DFT results

Calculations on Y3ScO6 in R-3 (start: r²SCAN) with G0W0 from r2SCAN yield a smallest direct energy gap from single-shot GW with r²SCAN orbitals and eigenvalues of 6.80 eV and a difference between the direct and fundamental band gaps (G0W0 from r2SCAN) of 0.00 eV.
With G0W0 from r2SCAN, we obtain for La3InO6 in Cmc21 (start: r²SCAN) a smallest direct energy gap from single-shot GW with r²SCAN orbitals and eigenvalues of 4.78 eV and a difference between the direct and fundamental band gaps (G0W0 from r2SCAN) of 0.10 eV.
Calculations on ZnBe3Se4 in P-43m (start: r²SCAN) with G0W0 from r2SCAN yield a smallest direct energy gap from single-shot GW with r²SCAN orbitals and eigenvalues of 4.22 eV and a difference between the direct and fundamental band gaps (G0W0 from r2SCAN) of 0.00 eV.
Calculations on SrCaGe in Pnma (start: r²SCAN) with G0W0 from r2SCAN yield a smallest direct energy gap from single-shot GW with r²SCAN orbitals and eigenvalues of 1.04 eV and a difference between the direct and fundamental band gaps (G0W0 from r2SCAN) of 0.02 eV.